Computed values

Within PBEsol on HSE06 geometries, Sn on Si's site next to interstitial Cu in alpha-quartz SiO2 (P3221) (charge 0, spin 1/2, about C1 symmetry, nucleus: O with 1 Si at 1.59 Å and 1 Sn at 1.97 Å, 1.97 Å from the atom with the most spin) (remark: this charge is never the stable one) is found to have an isotropic ¹⁷O hyperfine coupling a of -103 MHz, an axial ¹⁷O hyperfine coupling b (A∥ = a + 2b) of -22.5 MHz, a quadrupole coupling eQVzz/h of ¹⁷O of -4.18 MHz and a net spin on the atom (in its Voronoi cell) of 0.143 electrons.